With r2SCAN+U, we obtain for orthorhombic FeBe2F7 in Cmmm a ΔEf of -3.14 eV/atom.